DFT results

Compound, Case, Method, Remark, Result
low-cristobalite SiO2(101) with 4.9 single silanol groups per square nanometre, "reaction O-H* + InMe3 → O-InMe2* + CH4 (first ligand exchange), surface cell area 1.63 nm²", r²SCAN+rVV10, this method missed its lab check on barriers, "energy barrier measured from the adsorbed state 0.55 eV; transition-state energy relative to the separated reactants -0.32 eV; reverse barrier height with respect to the products in their adsorbed state 1.78 eV; Ea,overall incl. desorption (largest energy increase from any state to a later one) 0.55 eV"
amorphous Al2O3 with 7.2 OH/nm², "reaction O-H* + AsH3 → O-AsH2* + H2, 1.11 nm² surface unit cell", rev-vdW-DF2//r²SCAN+rVV10, r2SCAN+rVV10 missed its lab check on barriers; a lower path may exist; one patch of a glass that a learned potential made; the slab has a lower form, reaction barrier from the adsorbed state 1.82 eV; transition-state energy relative to the separated reactants 1.47 eV
clean Si(001)-(2×1) with one Sb atom in the nearest equivalent top-layer site not bonded to the reaction site, "reaction Si2H6(g) → Si2H5* + H* (dissociative adsorption) at the two atoms of one dimer (bare Si and bare Si), surface cell area 2.36 nm²", rev-vdW-DF2//r²SCAN+rVV10, r2SCAN+rVV10 missed its lab check on barriers, energy barrier measured from the adsorbed state 0.24 eV; transition-state energy relative to the separated reactants -0.32 eV; reverse barrier 2.05 eV; overall energy barrier (largest rise from any state to a later one) 0.24 eV
"amorphous Si2N2O with 1.7 NH2, 3.4 OH and 3.4 NH per nm²", "etch step (*NH)2(*O)SiF + HF(g) + NH3(g) → (*NH)(*O)SiF2 + *NH2 + NH3(g) (HF breaking the Si-N back bond, with NH3 as the proton's relay), at the Si that starts bonded to F at 1.59, O at 1.64, N at 1.69 and N at 1.71 Å, whose 1.71 Å bond breaks, 1.18 nm² cell", RPBE//r²SCAN+rVV10, "r2SCAN+rVV10 missed its lab check on barriers; its edge-sharing tetrahedra may be unusually reactive; one patch of a glass that a learned potential made; one site of one small amorphous model; the surface is metastable, as it has a lower form", "activation energy Ea with respect to the adsorbed reactant state 0.67 eV; transition-state energy relative to the separated reactants -0.05 eV; energy barrier for the back reaction from the adsorbed product complex 0.78 eV; effective activation energy Ea,eff (largest rise from any state to any subsequent state, desorption included) 0.67 eV"
"hydroxylated monoclinic ZrO2(-111), with 4.5 bridging OH per nm², carrying the product of O-H* + RuCp2 → O-Ru(C5H5)* + CpH", "reaction Ru(C5H5)* + H2 → RuH* + CpH, 1.33 nm² surface unit cell", rev-vdW-DF2//r²SCAN+rVV10, not checked against measurements; a lower path may exist; the precursor's own reaction is doubtful, reaction barrier from the adsorbed state 2.14 eV; transition-state energy relative to the separated reactants 2.09 eV
otherwise H-covered Ge(001)-2×1, "reaction C2H2(g) → C2H2* (addition to dangling bonds; one C atom bonds to each site) at the two atoms of one dimer (bare Ge and bare Ge), 2.56 nm² cell", HSE06-D3(BJ)//r²SCAN+rVV10 with a ωB97M-V cluster correction, r2SCAN+rVV10 missed its lab check on barriers, energy barrier measured from the adsorbed state 0.48 eV; transition-state energy relative to the separated reactants -0.06 eV; reverse barrier 2.00 eV
amorphous Si3N4 with 4.3 NH2 and 4.3 NH per nm², "reaction N-H* + ZrCl4 → N-ZrCl3* + HCl, 1.16 nm² cell", optB88-vdW//r²SCAN+rVV10, r2SCAN+rVV10 missed its lab check on barriers; an unconfirmed saddle; its edge-sharing tetrahedra may be unusually reactive; one patch of a glass that a learned potential made; the slab has a lower form, reaction barrier from the adsorbed state 1.10 eV; transition-state energy relative to the separated reactants -0.94 eV
monoclinic HfO2(-111) with hydroxyl coverages of 2.3 OH/nm² (terminal) and 2.3 OH/nm² (bridging), "reaction O-H* + ZnEt2 → O-ZnEt* + C2H6 (first ligand exchange), surface cell area 1.31 nm²", ωB97M-V//r²SCAN+rVV10, r2SCAN+rVV10 missed its lab check on barriers; a higher saddle may lie on the way, "energy barrier measured from the adsorbed state 1.18 eV; transition-state energy relative to the separated reactants -0.42 eV; reverse barrier height with respect to the products in their adsorbed state 1.40 eV; Ea,overall incl. desorption (largest energy increase from any state to a later one) 1.18 eV"
Rh(111) bearing 4.0 terrace F per nm², "etch step *RhF3 + *F → RhF4(g) (the Rh is an adatom, and takes F from the terrace), surface unit cell of 0.99 nm²", RPBE//r²SCAN+rVV10, not checked against measurements; a higher saddle may lie on the way; its electronic state is in doubt; r2SCAN+rVV10's magnetism here may be an artefact, kinetic barrier 0.42 eV; energy barrier of the back reaction from the adsorbed products 0.41 eV
"Si(100)-(2×1), with one H on each dimer atom", "etch step (*Si)2(*SiH)SiF + H2O(g) → (*Si)2SiF(OH) + *SiH2 (H2O breaking the Si-Si dimer bond), 1.18 nm² cell", rev-vdW-DF2//r²SCAN+rVV10, r2SCAN+rVV10 missed its lab check on barriers, energy barrier from the adsorbed state 1.05 eV; transition-state energy relative to the separated reactants 0.81 eV; reverse barrier 1.82 eV; overall barrier (largest rise from any state to a later one) 1.05 eV
adsorbate-free GaAs(001)-β2(2×4), "reaction PH2C(CH3)3(g) → PHC(CH3)3* + H* (dissociative adsorption; PHC(CH3)3 goes to the Ga atom and H to the As atom) at a threefold atom at the trench's edge and the dimer atom that it bears (bare Ga and bare As), surface cell area 2.55 nm²", r²SCAN+rVV10, this method missed its lab check on barriers, energy barrier measured from the adsorbed state 1.32 eV; transition-state energy relative to the separated reactants -0.05 eV; reverse barrier 0.64 eV
pristine Mo(110), "reaction Mo(C6H6)2 → C12H11Mo* + H* (by C-H scission) at a full inhibitor layer of aniline (bound by aniline → C6H6N* + ½ H2; 2.6 per nm²), 1.54 nm² surface unit cell", rev-vdW-DF2//r²SCAN+rVV10, "not checked against measurements; an unconfirmed saddle; the inhibitors move aside, over an unknown barrier", reaction barrier from the adsorbed state 2.04 eV